According to SevenNet-l3i5 (machine-learned potential), the (100) surface of FeAlF5 (Immm) (7.2 Å film) has a surface energy of 0.56 J/m^2.
At the r²SCAN level, the (001) surface of B20 PtAl (P2₁3) (slab thickness = 9.8 Å) (remark: doubtful: it includes the strain energy of another functional's geometry) shows a surface energy of 1.55 J/m^2.
According to PET-OMat-S (machine-learned potential), the (101̄0) surface of AcN (actinium nitride) (P6₃mc) (slab thickness = 3.7 Å) has a surface energy of 0.62 J/m^2.
According to SevenNet-l3i5 (machine-learned potential), the (100) surface of FeB-type hafnium monosilicide (slab thickness = 13.8 Å) has a surface energy of 2.25 J/m^2.
At the SevenNet-l3i5 (machine-learned potential) level, the (112̄0) surface of Mg₃O₂Se (P3̄m1) (slab thickness = 5.0 Å) shows a surface energy of 0.71 J/m^2.
According to rigid-ion Morse (force field), the (100) surface of MgGeO3 (C2/m) (12.4 Å film) has a surface energy of 0.71 J/m^2.
At the DFT-LDA level, the (112̄0) surface of Zn₃SSe₂ (P3m1) (slab thickness = 6.0 Å) (remark: doubtful: it includes the strain energy of another functional's geometry) shows a surface energy of 0.63 J/m^2.
According to LDA (VWN), the (001) surface of NaCl-type cesium iodide (slab thickness = 7.8 Å) (remark: doubtful: it includes the strain energy of another functional's geometry) has a surface energy of 0.11 J/m^2.